Compound & Symmetry & System & Functional & d_H–Mg (4 nearest Mg) [Å] & Radial force constant k$_r$ between H and each of its 4 nearest Mg neighbours [eV/Å²] & d_H–O (4 nearest O) [Å] & Radial force constant k$_r$ between H and each of its 4 nearest O neighbours [eV/Å²] \\
\hline
magnesia & Fm-3m & interstitial hydrogen, charge -1 & PBEsol & 1.77 & 4.5 & 2.08 & 4.6 \\